Simulation summary

Experimentally, Fe on C (diamond) has a Schottky barrier for holes of 0.54 eV ((001) face, hydrogen-terminated surface, I-V). According to r2SCAN+rVV10 with HSE06 band edges, Im-3m Fe(110) on Fd-3m C(110) (remark: this method failed a lab check: a barrier's change between two metals on one substrate) has an electron Schottky barrier of 4.02 eV and a hole Schottky barrier of 1.29 eV.

According to r2SCAN+rVV10 with HSE06 band edges, the tetragonal Zr2Si(101)/cubic Xe(100) interface (remark: this method failed a lab check: a barrier's change between two metals on one substrate) has an electron Schottky barrier of 1.43 eV and a hole Schottky barrier of 5.54 eV.

According to r2SCAN+rVV10 with HSE06 band edges, the cubic SrMg(110)/cubic MgAl2O4(110) interface (remark: this method failed a lab check: a barrier's change between two metals on one substrate) has an electron Schottky barrier of 2.28 eV and a hole Schottky barrier of 4.99 eV.

At the r2SCAN+rVV10 with HSE06 band edges level, the fcc Au(100)/cubic BaZrO3(100) interface (remark: this method failed a lab check: a barrier's change between two metals on one substrate) shows an electron Schottky barrier of 1.98 eV and a hole Schottky barrier of 2.70 eV.

According to r2SCAN+rVV10 with HSE06 band edges, the hexagonal La(0001)/zircon-type ZrSiO4(100) interface (remark: this method failed a lab check: a barrier's change between two metals on one substrate) has an electron Schottky barrier of 1.07 eV and a hole Schottky barrier of 5.42 eV.

Experiment gives Ru on CdS a Schottky barrier for electrons of 1.28 eV (in air). At the r2SCAN with HSE06 band edges level, Ru on CdS(000-1) (remark: this method failed a lab check: a barrier's change between two contacts on one III–V crystal; this method failed a lab check: a barrier's change between two nitrides or other such compounds on Si or Ge) shows an electron Schottky barrier of 0.972 eV and a hole Schottky barrier of 1.19 eV.

According to r2SCAN+rVV10 with HSE06 band edges, R-3m PtCoO2(01-12) on I41/a CaWO4(112) (remark: this method failed a lab check: a barrier's change between two metals on one substrate) has an electron Schottky barrier of 1.44 eV and a hole Schottky barrier of 4.14 eV.

At the r2SCAN+rVV10 with HSE06 band edges level, the hexagonal Yb3Si5(10-10)/4H-CdBr2(0001) [4H polytype] interface (remark: this method failed a lab check: a barrier's change between two metals on one substrate) shows an electron Schottky barrier of 0.0454 eV and a hole Schottky barrier of 3.84 eV.

At the r2SCAN+rVV10 with HSE06 band edges level, Pm-3m LuMg(100) on Fm-3m MgO(100) (remark: this method failed a lab check: a barrier's change between two metals on one substrate) shows an electron Schottky barrier of 1.49 eV and a hole Schottky barrier of 5.20 eV.

According to r2SCAN+rVV10 with HSE06 band edges, the bcc W(110)/orthorhombic InVO4(001) interface (remark: this method failed a lab check: a barrier's change between two metals on one substrate) has an electron Schottky barrier of 0.608 eV and a hole Schottky barrier of 4.04 eV.

At the r2SCAN+rVV10 with HSE06 band edges level, 1L MoS2/ZrSiS (remark: this method failed a lab check: a barrier's change between two contacts, against spectra) shows an electron Schottky barrier of 0.725 eV and a hole Schottky barrier of 1.35 eV.

According to r2SCAN+rVV10 with HSE06 band edges, Im-3m Nb(100) on Fm-3m CaF2(111), fit 3 (remark: this method failed a lab check: a barrier's change between two metals on one substrate) has an electron Schottky barrier of 2.03 eV and a hole Schottky barrier of 7.47 eV.